Computed values

[MACE-MPA-0 (machine-learned potential)] Ca2LaNbO6 (space group R3), biaxially strained by -2% in the (0001) plane: energy relative to the unstrained cell = 8.331 meV/atom, mean in-plane stress, positive in tension = -4.555 GPa
[CHGNet 0.3.0 (machine-learned potential)] Cl5F3Pd2 (space group Cm), biaxially strained by -3.6% in the (001) plane: energy relative to the unstrained cell = 3.357 meV/atom, mean in-plane stress, positive in tension = -0.700 GPa
[PET-OMat-S (machine-learned potential)] Cl6Rb2S (space group Fm-3m), uniaxial strain ε = +1% along [111]: energy relative to the unstrained cell = 0.173 meV/atom, uniaxial stress, positive in tension = 0.188 GPa
[PET-OMat-S (machine-learned potential)] K2PtS2 (space group Immm), biaxially strained by +3% in the (010) plane: energy relative to the unstrained cell = 12.18 meV/atom, mean in-plane stress, positive in tension = 2.505 GPa
[PET-MAD-S 1.6+D3(BJ) (machine-learned potential)] AgCuGeHgSe4 (space group I-4), biaxially strained by -0.5% in the (100) plane: energy relative to the unstrained cell = 0.156 meV/atom, mean in-plane stress, positive in tension = -0.223 GPa
[PET-MAD-S 1.6 (machine-learned potential)] CoMo4Nb (space group Cmm2), biaxially strained by +1.6% in the (001) plane: energy relative to the unstrained cell = 7.426 meV/atom, mean in-plane stress, positive in tension = 4.826 GPa
[EDIP (force field)] wurtzite CSi, uniaxial strain ε = -0.8% along [1-100]: energy relative to the unstrained cell = 0.804 meV/atom, uniaxial stress, positive in tension = -3.110 GPa
[PET-MAD-S 1.6 (machine-learned potential)] AlAs2Ga3Sb2 (space group P3m1), biaxially strained by -3% in the (11-20) plane: energy relative to the unstrained cell = 18.84 meV/atom, mean in-plane stress, positive in tension = -4.006 GPa
[AM05] MoN2Zn (space group P63/mmc), biaxially strained by +0.75% in the (10-10) plane: energy relative to the unstrained cell = 1.643 meV/atom, mean in-plane stress, positive in tension = 3.878 GPa
[MACE-MPA-0 (machine-learned potential)] RhPt5 (space group Cmmm), -3% biaxial strain in the (010) plane: energy relative to the unstrained cell = 23.17 meV/atom, mean in-plane stress, positive in tension = -8.763 GPa
[PET-OMat-S+D3(BJ) (machine-learned potential)] B4 OZn, sheared by +1.5% between the [0001] and [11-20] axes: energy relative to the unstrained cell = 0.365 meV/atom, shear stress = 0.618 GPa
[AM05] CuNiSn4 (space group P4/mmm), sheared by +3.6% between the [110] and [001] axes (remark: doubtful): energy relative to the unstrained cell = 2.348 meV/atom